crystal  space group  theory  volume [Å³ per atom]
monoclinic terbium zirconium vanadium oxide TbZrVO<sub>6</sub>  P2/c, no. 13  r²SCAN  12
AgTaSb2Te6  P3  r²SCAN+rVV10  30
NiSi2S5  P63/mmc  r²SCAN+rVV10  19
monoclinic manganese iron rhodium silicide Mn<sub>2</sub>FeRhSi  P2<sub>1</sub>, no. 4  r²SCAN  13